Calculated properties

DFT-r2SCAN gives As2CsGdOs4Si2 (P4/mmm) an average volume per atom of 21 Å³ per atom.
DFT-r2SCAN predicts that the (010) surface of BaSrGe3 (Cmcm) (remark: on (010), next to Ba, Ge and Sr) has an E_FS(H2 dissociation, adjacent fragments, r²SCAN) of 0.12 eV.
DFT-HSE06 gives TaGe (P213) a calculated band gap of 0.0 eV.
DFT-r2SCAN gives the (110) surface plane of Cu2GaO4 (I41/amd) a vacuum work function of 6.2 eV.
DFT-r2SCAN predicts that Co7GaZr4 (R-3m) has a rigidity modulus of 56 GPa and a Young's modulus E of 151 GPa.
DFT-HSE06 predicts that P2Rb2Sn (Ibam) has a calculated band gap of 2.0 eV.
r2SCAN+rVV10 predicts that Al2Bi2CdMn4O16Pb (Pm) has a formation energy from the elements of -2.1 eV atom⁻¹.
DFT-HSE06 predicts that CaN2Ti (I-42d) has a calculated E_g^dir of 3.83 eV.
DFT-HSE06 gives As3GaO6 (P-62c) an average volume per atom of 21 Å³ per atom.
DFT-r2SCAN gives the (001) surface plane of AsGe5V3 (C2) a surface formation energy of 1.2 J/m2.
DFT-HSE06 predicts that Cs2Cu2O6SiTi (P2/c) has a calculated band gap of 2.7 eV.
r2SCAN+rVV10 predicts that the (331) surface plane of half-Heusler titanium cobalt antimonide (without spin polarization) (remark: may be polar) has a surface formation energy of 2.3 J/m2.
DFT-r2SCAN predicts that the (10-10) surface plane of Al2BeC2 (P-3m1) has a surface formation energy of 1.7 J/m2.
DFT-r2SCAN gives the (10-10) surface of Os3Ir (P63/mmc) a surface formation energy of 3.4 J/m2.
r2SCAN+rVV10 gives FHSSi (Pm) a formation energy from the elements of -1.3 eV atom⁻¹.
DFT-r2SCAN gives O8RbU2Y (R-3m) an average volume per atom of 14 Å³ per atom.
DD-RSH-CAM with spin-orbit coupling predicts that cubic strontium fluoride (Fm-3m) has a calculated excess of the smallest direct bandgap over the fundamental bandgap at the DD-RSH-CAM level of 0.03 eV.
r2SCAN+rVV10 predicts that Tl2Ca(CN2)2 (P-3m1) has a layer exfoliation energy of 19.2 meV Å⁻² and an exfoliation energy excluding the vdW contribution of 5.9 meV Å⁻².
DFT-r2SCAN gives CoFeGaGe (F-43m) a mass density of 8.95 g/cm^3, a signed distance to the hull of all other phases (positive above) of 213 meV/atom, a cohesive energy (E_coh) of 3.98 eV atom⁻¹ and a DOS at the Fermi level of 0.29 per eV per atom.
DFT-r2SCAN gives Pd6Sn5 (C2/c) a bulk elastic modulus of 122 GPa.
DFT-r2SCAN predicts that the (100) surface plane of barium metatantalate (Pbam) has a surface formation energy of 0.9 J/m2.
DFT-r2SCAN gives V2O5 (Pmc21) a formation energy from the elements of -2.5 eV atom⁻¹. As measured, V2O5 (Pmmn) has a formation enthalpy of -373 kcal/mol (298 K).
DFT-r2SCAN gives the (30-31) surface of Zr3Ni2Si3 (P-62m) (no spin) a surface formation energy of 1.9 J/m2.
the study of doping limits (r2SCAN, against HSE06's band edges) gives BeLi2Nb2O5 (R3m) a p-type doping limit relative to the valence band maximum of -0.84 eV and a CBM energy minus n-type Fermi-level pinning energy of 1.25 eV.
HSEsol predicts that AuCs3I2 (P-3m1) has a calculated E_g^dir of 3.70 eV, a mass density of 5.34 g/cm^3 and a signed distance to the hull of all other phases (positive above) of 25 meV/atom.
r2SCAN+rVV10 gives NO4Sc (I4/m) a formation energy from the elements of -1.7 eV atom⁻¹.
r2SCAN+rVV10 predicts that V2O5·3H2O (C2) has a mass density of 2.20 g/cm^3, a signed distance to the hull of all other phases (positive above) of 49 meV/atom and a cohesive energy (E_coh) of 4.56 eV atom⁻¹. When V2O5(H2O)3 (navajoite) is measured, the density is 2.56 g/cm³.
DFT-r2SCAN predicts that NiPt3Zn4 (Cmmm) has a rigidity modulus of 69 GPa and a Young's modulus E of 185 GPa.
r2SCAN+D4 gives Al2CuHO4 (Pmn21) a magnetic moment of 0.0 Bohr magnetons per atom.
DFT-r2SCAN predicts that Au2C2V2W (P63/mmc) has a formation energy from the elements of -0.2 eV atom⁻¹.
DFT-r2SCAN gives the (101) surface plane of strontium nitride fluoride (Pnma) an adsorption energy of intact CH4 (r²SCAN) of -0.15 eV.
DFT-HSE06 gives AsO4Sb (P21/m) a magnetic moment of 0.0 Bohr magnetons per atom.